Calculated properties

harmonic transition-state theory on RPBE//rev-vdW-DF2 predicts that the reaction Ti(CH3CH(CH3)O)(NH2)* → Ti(CH3CH(CH3)O)* + NH2* on N/Ti-terminated TiN(100) has a log10 of the forward rate constant in s⁻¹ (200 °C) of -9.7, a log10 of the forward rate constant in s⁻¹ (300 °C) of -5.8, a log10 of the forward rate constant in s⁻¹ (400 °C) of -3.0 and a log10 of the backward rate constant in s⁻¹ (300 °C, per site at unit coverages) of 9.4. harmonic transition-state theory on r2SCAN+rVV10//rev-vdW-DF2 gives loss of one F atom from adsorbed SiF2N(CH3)2 to the surface, forming SiFN(CH3)2* and F*, on Si-terminated TaSi2(10-12) (remark: the same calculation in rev-vdW-DF2 missed its lab check on barriers) a log10 of the forward rate constant in s⁻¹ (200 °C) of -0.6, a log10 of the forward rate constant in s⁻¹ (300 °C) of 1.8, a log10 of the forward rate constant in s⁻¹ (400 °C) of 3.4 and a log10 of the backward rate constant in s⁻¹ (300 °C, per site at unit coverages) of 7.5. harmonic transition-state theory on rev-vdW-DF2 gives the reaction Ru(CH3)Cp(CO)2* → Ru(cyclo[CCHCHCHCH])(CH3)(CO)2* + H* on Ru(0001) (remark: this method missed its lab check on barriers; it probably has a faster way to split) a log10 of the forward rate constant in s⁻¹ (200 °C) of 11.9, a log10 of the forward rate constant in s⁻¹ (300 °C) of 12.0, a log10 of the forward rate constant in s⁻¹ (400 °C) of 12.1, a log10 of the backward rate constant in s⁻¹ (300 °C, per site at unit coverages) of -2.7 and a log10 of the reaction probability per collision from the gas (300 °C) of 0.0. harmonic transition-state theory on optB88-vdW//rev-vdW-DF2 gives the reaction SiH* → H* + Si* on Ni(111) (remark: the same calculation in rev-vdW-DF2 missed its lab check on barriers; the saddle is mainly another motion than the bond's breaking) a log10 of the forward rate constant in s⁻¹ (200 °C) of 7.2, a log10 of the forward rate constant in s⁻¹ (300 °C) of 8.3, a log10 of the forward rate constant in s⁻¹ (400 °C) of 9.0 and a log10 of the backward rate constant in s⁻¹ (300 °C, per site at unit coverages) of 7.0. harmonic transition-state theory on optB88-vdW//rev-vdW-DF2 gives the reaction NHNH* → NHN* + H* on Ir(211) (remark: the same calculation in rev-vdW-DF2 missed its lab check on barriers) a log10 of the forward rate constant in s⁻¹ (200 °C) of 2.0, a log10 of the forward rate constant in s⁻¹ (300 °C) of 4.0, a log10 of the forward rate constant in s⁻¹ (400 °C) of 5.4, a log10 of the backward rate constant in s⁻¹ (300 °C, per site at unit coverages) of 1.7 and a log10 of the reaction probability per collision from the gas (300 °C) of 0.0. harmonic transition-state theory on RPBE//rev-vdW-DF2 gives the reaction H2* + Cl* → HCl* + H* on Rh(111) precovered with 6.0 I per nm² (slab area 1.01 × 10⁻¹⁴ cm² per cell) (remark: DFT didn't follow the whole path) a log10 of the forward rate constant in s⁻¹ (200 °C, per site at unit coverages) of 1.7, a log10 of the forward rate constant in s⁻¹ (300 °C, per site at unit coverages) of 3.5, a log10 of the forward rate constant in s⁻¹ (400 °C, per site at unit coverages) of 4.9 and a log10 of the backward rate constant in s⁻¹ (300 °C, per site at unit coverages) of 3.0. harmonic transition-state theory on optB88-vdW//rev-vdW-DF2 gives the formation of CH2C(C)CH2* and H* from CH2C(CH)CH2* on the Mo/N-terminated β-Mo2N(001) slab (remark: the same calculation in rev-vdW-DF2 missed its lab check on barriers; the program warned about an electronic state) a log10 of the forward rate constant in s⁻¹ (200 °C) of 11.1, a log10 of the forward rate constant in s⁻¹ (300 °C) of 11.5, a log10 of the forward rate constant in s⁻¹ (400 °C) of 11.7 and a log10 of the backward rate constant in s⁻¹ (300 °C, per site at unit coverages) of 9.3. harmonic transition-state theory on rev-vdW-DF2 predicts that Cu–H bond cleavage in adsorbed CuH, leaving Cu* and H*, on θ-CuAl2(001) with Al termination (remark: this method missed its lab check on barriers; the surface itself rearranges) has a log10 of the forward rate constant in s⁻¹ (200 °C) of 9.4, a log10 of the forward rate constant in s⁻¹ (300 °C) of 10.1 and a log10 of the forward rate constant in s⁻¹ (400 °C) of 10.5. harmonic transition-state theory on rev-vdW-DF2 gives the surface reaction SiCl3I(ads) → SiCl3(ads) + I(ads) on C49-TiSi2(021) with Si termination (lattice parameters a < c < b) (remark: this method missed its lab check on barriers) a log10 of the forward rate constant in s⁻¹ (200 °C) of 11.9, a log10 of the forward rate constant in s⁻¹ (300 °C) of 12.1, a log10 of the forward rate constant in s⁻¹ (400 °C) of 12.2, a log10 of the backward rate constant in s⁻¹ (300 °C, per site at unit coverages) of -1.0 and a log10 of the reaction probability per collision from the gas (300 °C) of -1.3. harmonic transition-state theory on RPBE//rev-vdW-DF2 predicts that the reaction of adsorbed Mo(OH) with adsorbed H to give adsorbed Mo and adsorbed H2O on the (111) surface of molybdenum (remark: the saddle is only one stage's, and another may be higher; DFT didn't follow the whole path) has a log10 of the forward rate constant in s⁻¹ (200 °C, per site at unit coverages) of -6.7, a log10 of the forward rate constant in s⁻¹ (300 °C, per site at unit coverages) of -3.2, a log10 of the forward rate constant in s⁻¹ (400 °C, per site at unit coverages) of -0.7 and a log10 of the backward rate constant in s⁻¹ (300 °C, per site at unit coverages) of 8.3. harmonic transition-state theory on RPBE//rev-vdW-DF2 predicts that the reaction Ta(NH2)Br2* → Ta(NH)Br2* + H* on N-terminated ε-TaN(10-11) has a log10 of the forward rate constant in s⁻¹ (200 °C) of 2.0, a log10 of the forward rate constant in s⁻¹ (300 °C) of 3.9, a log10 of the forward rate constant in s⁻¹ (400 °C) of 5.2 and a log10 of the backward rate constant in s⁻¹ (300 °C, per site at unit coverages) of -9.0. harmonic transition-state theory on rev-vdW-DF2 gives the IrSi(011) surface reaction SiHOC(CH3)(CHC(CH3)(O)) → SiOC(CH3)(CHC(CH3)(O)) + H (all species adsorbed, Si termination, axes b < a < c) (remark: this method missed its lab check on barriers) a log10 of the forward rate constant in s⁻¹ (200 °C) of 5.3, a log10 of the forward rate constant in s⁻¹ (300 °C) of 6.7, a log10 of the forward rate constant in s⁻¹ (400 °C) of 7.7 and a log10 of the backward rate constant in s⁻¹ (300 °C, per site at unit coverages) of 10.4. harmonic transition-state theory on optB88-vdW//rev-vdW-DF2 predicts that the surface reaction PH(ads) → H(ads) + P(ads) on Si-terminated NiSi2(111) (remark: the same calculation in rev-vdW-DF2 missed its lab check on barriers) has a log10 of the forward rate constant in s⁻¹ (200 °C) of 11.8, a log10 of the forward rate constant in s⁻¹ (300 °C) of 12.0, a log10 of the forward rate constant in s⁻¹ (400 °C) of 12.2 and a log10 of the backward rate constant in s⁻¹ (300 °C, per site at unit coverages) of 7.3. harmonic transition-state theory on optB88-vdW//rev-vdW-DF2 predicts that the reaction SiHCl* → SiCl* + H* on Si-terminated tetragonal MoSi2(112) (remark: the same calculation in rev-vdW-DF2 missed its lab check on barriers; the barrier may be too low, as DFT didn't follow the whole path) has a log10 of the forward rate constant in s⁻¹ (200 °C) of 6.3, a log10 of the forward rate constant in s⁻¹ (300 °C) of 7.5 and a log10 of the forward rate constant in s⁻¹ (400 °C) of 8.3. harmonic transition-state theory on rev-vdW-DF2 predicts that dissociation of adsorbed Ni(CH3CH(CH3)NCHCHNC(CH3)CH3) into adsorbed Ni and adsorbed CH3CH(CH3)NCHCHNC(CH3)CH3 on Ni/Si-terminated NiSi(111) (remark: this method missed its lab check on barriers; the saddle has no imaginary mode on a rigid slab; the barrier may be far too high, as the path may not begin at the reactant's lowest pose) has a log10 of the forward rate constant in s⁻¹ (200 °C) of 5.1, a log10 of the forward rate constant in s⁻¹ (300 °C) of 6.4 and a log10 of the forward rate constant in s⁻¹ (400 °C) of 7.4. harmonic transition-state theory on RPBE//rev-vdW-DF2 predicts that the reaction Al(acac)(CH3)* → Al(CH3)* + acac* on Co(0001) (acac: acetylacetonate) has a log10 of the forward rate constant in s⁻¹ (200 °C) of 2.9, a log10 of the forward rate constant in s⁻¹ (300 °C) of 4.7, a log10 of the forward rate constant in s⁻¹ (400 °C) of 6.0 and a log10 of the backward rate constant in s⁻¹ (300 °C, per site at unit coverages) of 9.3. harmonic transition-state theory on rev-vdW-DF2 predicts that SiCl2SiCl3* → SiCl3* + SiCl2* on Co/Si-terminated CoSi(100) (remark: this method missed its lab check on barriers; an adsorbate has partly split; the saddle has no imaginary mode on a rigid slab; the barrier may be far too high, as the path may not begin at the reactant's lowest pose) has a log10 of the forward rate constant in s⁻¹ (200 °C) of 8.4, a log10 of the forward rate constant in s⁻¹ (300 °C) of 9.2 and a log10 of the forward rate constant in s⁻¹ (400 °C) of 9.7. harmonic transition-state theory on optB88-vdW//rev-vdW-DF2 predicts that the splitting of Nb(CO)3* into Nb(CO)2* and CO* on the NbSi2(10-12) surface with silicon as the outermost layer (remark: the same calculation in rev-vdW-DF2 missed its lab check on barriers) has a log10 of the forward rate constant in s⁻¹ (200 °C) of 9.3, a log10 of the forward rate constant in s⁻¹ (300 °C) of 9.8, a log10 of the forward rate constant in s⁻¹ (400 °C) of 10.2 and a log10 of the backward rate constant in s⁻¹ (300 °C, per site at unit coverages) of 9.8. harmonic transition-state theory on optB88-vdW//rev-vdW-DF2 predicts that CH2C(a) → CHC(a) + H(a) on Ti5Si3(0001)-Si/Ti (remark: the same calculation in rev-vdW-DF2 missed its lab check on barriers; the program warned about an electronic state) has a log10 of the forward rate constant in s⁻¹ (200 °C) of 10.0, a log10 of the forward rate constant in s⁻¹ (300 °C) of 10.5, a log10 of the forward rate constant in s⁻¹ (400 °C) of 10.9 and a log10 of the backward rate constant in s⁻¹ (300 °C, per site at unit coverages) of -5.0. harmonic transition-state theory on rev-vdW-DF2 predicts that the splitting of Ta(CH3)3Cl2* into Ta(CH3)2Cl2* and CH3* on the Al3Ta(110) surface with aluminum as the outermost layer (remark: this method missed its lab check on barriers; an adsorbed state has a lower form, perhaps behind a barrier; DFT didn't follow the whole path) has a log10 of the forward rate constant in s⁻¹ (200 °C) of 6.9, a log10 of the forward rate constant in s⁻¹ (300 °C) of 7.5 and a log10 of the forward rate constant in s⁻¹ (400 °C) of 7.9. harmonic transition-state theory on optB88-vdW//rev-vdW-DF2 gives the conversion of Al(CH3CH(CH2)CH3)F(ad) to AlF(ad) + CH3CH(CH2)CH3(ad) on the mixed Al/Ni termination of NiAl(110) (remark: the same calculation in rev-vdW-DF2 missed its lab check on barriers) a log10 of the forward rate constant in s⁻¹ (200 °C) of 3.5, a log10 of the forward rate constant in s⁻¹ (300 °C) of 5.0, a log10 of the forward rate constant in s⁻¹ (400 °C) of 6.1 and a log10 of the backward rate constant in s⁻¹ (300 °C, per site at unit coverages) of 11.5. harmonic transition-state theory on r2SCAN+rVV10//rev-vdW-DF2 gives the reaction SiCl3CH3* → SiCl2CH3* + Cl* on Si-terminated ZrSi2(021) (axes c < a < b) (remark: the same calculation in rev-vdW-DF2 missed its lab check on barriers; DFT didn't follow the whole path) a log10 of the forward rate constant in s⁻¹ (200 °C) of 8.1, a log10 of the forward rate constant in s⁻¹ (300 °C) of 8.7, a log10 of the forward rate constant in s⁻¹ (400 °C) of 9.2, a log10 of the backward rate constant in s⁻¹ (300 °C, per site at unit coverages) of -5.1 and a log10 of the reaction probability per collision from the gas (300 °C) of -4.1. harmonic transition-state theory on rev-vdW-DF2 gives Al(N(CH3)2)* + H* → Al* + HN(CH3)2* on Al/Ir-terminated IrAl(110) (remark: this method missed its lab check on barriers; the saddle has no imaginary mode on a rigid slab; the saddle is only one stage's, and another may be higher; DFT didn't follow the whole path) a log10 of the forward rate constant in s⁻¹ (200 °C, per site at unit coverages) of -3.0, a log10 of the forward rate constant in s⁻¹ (300 °C, per site at unit coverages) of -0.5, a log10 of the forward rate constant in s⁻¹ (400 °C, per site at unit coverages) of 1.3 and a log10 of the backward rate constant in s⁻¹ (300 °C, per site at unit coverages) of 9.2. harmonic transition-state theory on optB88-vdW//rev-vdW-DF2 predicts that the reaction Al(CH3)F2* → Al(CH3)F* + F* on W(110) (remark: the same calculation in rev-vdW-DF2 missed its lab check on barriers) has a log10 of the forward rate constant in s⁻¹ (200 °C) of 6.3, a log10 of the forward rate constant in s⁻¹ (300 °C) of 7.5, a log10 of the forward rate constant in s⁻¹ (400 °C) of 8.4, a log10 of the backward rate constant in s⁻¹ (300 °C, per site at unit coverages) of 11.5 and a log10 of the reaction probability per collision from the gas (300 °C) of 0.0.